Calculated properties

TiNbCAs (P6_3mc, hexagonal) by GGA-PBEsol -> formation enthalpy -0.90 eV atom⁻¹
Ba3SrCu4Sb4 (C2/m) by GGA-PBEsol -> formation enthalpy -0.70 eV atom⁻¹
intermetallic ScHfRh2 (Fm-3m, cubic) by GGA-PBEsol -> formation enthalpy -0.92 eV atom⁻¹
intermetallic BaPd2Ga (R-3m, rhombohedral) by BEEF-vdW -> formation enthalpy -0.69 eV atom⁻¹
ZrSn2S2Se4 (C2/m, monoclinic) by rev-vdW-DF2 (remark: doubtful: it includes the strain energy of another functional's geometry) -> formation enthalpy -0.69 eV atom⁻¹
cesium vanadium selenide CsVSe2 (C2/c, monoclinic) by vdW-DF-cx (remark: doubtful: it includes the strain energy of another functional's geometry) -> formation enthalpy -0.92 eV atom⁻¹
MgAl2Se4 spinel by SCAN (remark: doubtful: it includes the strain energy of another functional's geometry) -> formation enthalpy -1.10 eV atom⁻¹
intermetallic BaAg2Ga2 (I4/mmm, tetragonal) by r²SCAN -> formation enthalpy -0.32 eV atom⁻¹
intermetallic TaRhCo4 (F-43m, cubic) by HSE06 (remark: doubtful) -> formation enthalpy -0.24 eV atom⁻¹
Cd2Mg2SSe3 (P3m1, trigonal) by r2SCAN+D3(BJ) -> formation enthalpy -1.13 eV atom⁻¹
B4NP2As (Pmm2, orthorhombic) by TM -> formation enthalpy -0.14 eV atom⁻¹
Ba5Sb2OTe (P4/mmm) by r²SCAN -> formation enthalpy -1.83 eV atom⁻¹
In2BP2Sb (P3m1) by r²SCAN -> formation enthalpy 0.26 eV atom⁻¹
InAl2PBi2 (P3m1, trigonal) by WC (remark: doubtful: it includes the strain energy of another functional's geometry) -> formation enthalpy 0.04 eV atom⁻¹
magnesium cadmium mercury sulfide MgCd3Hg2S6 (P3m1, trigonal) by N12 -> formation enthalpy -0.51 eV atom⁻¹
Hf2Zr4TiVN4 (Imm2, orthorhombic) by GGA-PBEsol -> formation enthalpy -1.30 eV atom⁻¹